Calculated properties

compound	space group	system	functional	remark	change in the relaxed work of separation per Cd atom (its segregation energy from the crystal to the new surface, negative if it embrittles) [eV]	relative change in the relaxed work of separation (from the pure crystal's) [%]
Cu	Fm-3m	cleavage through a sheet of Cd on Cu sites in the (111) plane, 4.52 Cd per nm² or 1 per 4 primitive cells of the plane, neutral cell, cut between atomic planes 2.06 Å apart	r2SCAN+rVV10 on r2SCAN geometries	the same calculation in r2SCAN missed its lab check	-1.08	-20.9